Calculated properties

[PBE] TiMo (space group Pm-3m, No. 221): mass per unit volume = 7.538 g cm⁻³, average nearest-neighbor distance = 2.740 Å, unit cell dimension a = 3.164 Å, minimum nearest-neighbour distance for Mo = 2.740 Å
[PBEsol] In₃NAs₂ (space group P3m1, No. 156): mass per unit volume = 5.981 g cm⁻³, average nearest-neighbor distance = 2.395 Å, unit cell dimension a = 4.023 Å, c-axis lattice parameter = 10.07 Å, mean distance between the nitrogen site and the 4 closest atoms = 2.322 Å